| crystal | symmetry | system | functional | highest power factor over relaxation time (300 K) [×10¹⁰ W/(m K² s)] | highest power factor over relaxation time (600 K) [×10¹⁰ W/(m K² s)] | highest power factor over relaxation time (900 K) [×10¹⁰ W/(m K² s)] |
|---|---|---|---|---|---|---|
| CsLi2N3H6 | Cmcm | p-type carriers | r2SCAN with spin–orbit coupling | 7.7 | 15 | 20 |